DFT results

Compound; Symmetry; System; Theory; Remark; Ideal shear strength (ISS) taken as the first peak in true stress [GPa]; Shear strain (engineering) at peak stress [%]; Relative change in ideal shear strength τ_max vs. the pure host [%]
gallium mononitride (GaN); P63mc; ordered alloy with Al on 1 of 6 Ga sites, hexagonal wurtzite, P31m-symmetric Ga5AlN6 cell with no net charge, shear deformation in the (10-10)[-12-10] system, otherwise stress-free; RPBE; "not checked against measurements; earlier instabilities weren't tested"; 18.8; 28; 1.1
Si; Fd-3m; ordered alloy with Te on 1 of 16 Si sites, neutral Si15Te cell of symmetry F-43m, in shear on (111) along [11-2], other stresses relaxed; RPBE; "not checked against measurements; another distortion may set in much earlier; the functionals may not fail in the same way; earlier instabilities weren't tested"; 6.10; 38.5; -21.8